Calculated properties

## Ti4CoSb2 (I4/mcm)
r2SCAN meta-GGA results
Ti 3d PDOS per atom integrated over occupied states: 3.0
DOS-weighted average of E − EF over occupied Ti 3d states: -1.77 eV
Co 3d PDOS per atom integrated over occupied states: 7.8
DOS-weighted average of E − EF over occupied Co 3d states: -2.34 eV
Sb 5s PDOS per atom integrated over occupied states: 1.6
DOS-weighted average of E − EF over occupied Sb 5s states: -9.91 eV

## cubic ordered InAs₀.₇₅P₀.₂₅ (#215)
r2SCAN+rVV10 results
In 5s PDOS per atom integrated over occupied states: 1.0
barycentre of the filled part of the In 5s band referenced to the valence band edge Ev: -5.92 eV
In 5p PDOS per atom integrated over occupied states: 1.7
As 4s PDOS per atom integrated over occupied states: 1.5
barycentre of the filled part of the As 4s band referenced to the valence band edge Ev: -10.60 eV
As 4p PDOS per atom integrated over occupied states: 3.8

## orthorhombic CsYMgS₃ (#63)
r2SCAN+rVV10 results
Cs 5p PDOS per atom integrated over occupied states: 6.0
barycentre of the filled part of the Cs 5p band referenced to the valence band edge Ev: -7.34 eV
Y 4d PDOS per atom integrated over occupied states: 1.8
S 3p PDOS per atom integrated over occupied states: 5.1
barycentre of the filled part of the S 3p band referenced to the valence band edge Ev: -1.39 eV

## tetragonal Mg₅Rh₄Bi (#123)
r2SCAN meta-GGA results
Rh 4d PDOS per atom integrated over occupied states: 8.9
DOS-weighted average of E − EF over occupied Rh 4d states: -1.82 eV
Bi 6s PDOS per atom integrated over occupied states: 1.9
DOS-weighted average of E − EF over occupied Bi 6s states: -11.08 eV
Bi 6p PDOS per atom integrated over occupied states: 3.7
DOS-weighted average of E − EF over occupied Bi 6p states: -3.32 eV

## SrTaO2N (Cc)
r2SCAN meta-GGA results
Ta 5d PDOS per atom integrated over occupied states: 2.5
barycentre of the filled part of the Ta 5d band referenced to the valence band edge Ev: -4.27 eV
O 2p PDOS per atom integrated over occupied states: 5.1
barycentre of the filled part of the O 2p band referenced to the valence band edge Ev: -3.69 eV
N 2p PDOS per atom integrated over occupied states: 4.3
barycentre of the filled part of the N 2p band referenced to the valence band edge Ev: -2.35 eV

## cubic K₈AlSb₄ (#227)
r2SCAN+rVV10 results
K 3p PDOS per atom integrated over occupied states: 6.0
DOS-weighted average of E − EF over occupied K 3p states: -14.63 eV
Al 3p PDOS per atom integrated over occupied states: 2.0
Sb 5s PDOS per atom integrated over occupied states: 1.7
DOS-weighted average of E − EF over occupied Sb 5s states: -7.90 eV
Sb 5p PDOS per atom integrated over occupied states: 4.4

## tetragonal Sr₂CaMg₃Sn₄ (#115)
r2SCAN meta-GGA results
Sn 5s PDOS per atom integrated over occupied states: 1.7
DOS-weighted average of E − EF over occupied Sn 5s states: -7.03 eV
Sn 5p PDOS per atom integrated over occupied states: 4.0
DOS-weighted average of E − EF over occupied Sn 5p states: -1.77 eV

## tetragonal YMnAl₅ (#123)
r2SCAN meta-GGA results
Y 4d PDOS per atom integrated over occupied states: 2.6
DOS-weighted average of E − EF over occupied Y 4d states: -2.45 eV
Mn 3d PDOS per atom integrated over occupied states: 6.0
DOS-weighted average of E − EF over occupied Mn 3d states: -2.08 eV
Al 3p PDOS per atom integrated over occupied states: 2.1
DOS-weighted average of E − EF over occupied Al 3p states: -3.10 eV

## Hf3Ni4Bi2Sb2 (I-42m)
r2SCAN meta-GGA results
Bi 6p PDOS per atom integrated over occupied states: 3.6
barycentre of the filled part of the Bi 6p band referenced to the valence band edge Ev: -3.35 eV
Sb 5s PDOS per atom integrated over occupied states: 1.5
barycentre of the filled part of the Sb 5s band referenced to the valence band edge Ev: -9.77 eV
Sb 5p PDOS per atom integrated over occupied states: 3.8
barycentre of the filled part of the Sb 5p band referenced to the valence band edge Ev: -3.04 eV

## trigonal CsSmMo₂O₈ (#164)
r2SCAN meta-GGA results
O 2p PDOS per atom integrated over occupied states: 4.8
barycentre of the filled part of the O 2p band referenced to the valence band edge Ev: -1.42 eV

## monoclinic Na₂HfSnSe₄ (#10)
r2SCAN+rVV10 results
Hf 5d PDOS per atom integrated over occupied states: 2.6
Sn 5s PDOS per atom integrated over occupied states: 1.9
DOS-weighted average of E − EF over occupied Sn 5s states: -5.94 eV
Sn 5p PDOS per atom integrated over occupied states: 1.7
Se 4p PDOS per atom integrated over occupied states: 4.8
DOS-weighted average of E − EF over occupied Se 4p states: -3.57 eV

## triclinic C₁₁H₉NO₂ (#2)
r2SCAN+rVV10 results
N 2p PDOS per atom integrated over occupied states: 3.6
barycentre of the filled part of the N 2p band referenced to the valence band edge Ev: -4.24 eV

## Pd6GaSb (P4/mmm)
r2SCAN meta-GGA results
Sb 5s PDOS per atom integrated over occupied states: 1.6
DOS-weighted average of E − EF over occupied Sb 5s states: -9.75 eV
Sb 5p PDOS per atom integrated over occupied states: 3.0
DOS-weighted average of E − EF over occupied Sb 5p states: -4.91 eV

## triclinic Ga(SO₄)F (#2)
r2SCAN meta-GGA results
O 2p PDOS per atom integrated over occupied states: 4.8
barycentre of the filled part of the O 2p band referenced to the valence band edge Ev: -2.86 eV
F 2p PDOS per atom integrated over occupied states: 5.5
barycentre of the filled part of the F 2p band referenced to the valence band edge Ev: -3.21 eV

## Li2Ba3Cd2As4 (P-3m1)
r2SCAN+rVV10 results
As 4p PDOS per atom integrated over occupied states: 4.9
barycentre of the filled part of the As 4p band referenced to the valence band edge Ev: -1.51 eV

## monoclinic K₄BeF₆ (#9)
r2SCAN meta-GGA results
K 3p PDOS per atom integrated over occupied states: 6.0
barycentre of the filled part of the K 3p band referenced to the valence band edge Ev: -10.24 eV
F 2p PDOS per atom integrated over occupied states: 5.8
barycentre of the filled part of the F 2p band referenced to the valence band edge Ev: -1.52 eV